Simulation summary

HSE06 predicts that tetragonal Al4 Au4 Ni3 Pd1 Pt4 (I4mm) has a volume of 14.3 Å³ per atom.